[GGA-PBEsol] Co5Pd3 (#12), -4.5% uniaxial strain along [010]: cell volume per atom = 11.9 Å3/atom
[rev-vdW-DF2] KGaCl2Br2 (#12): formation energy from the elements = -1.37 eV per atom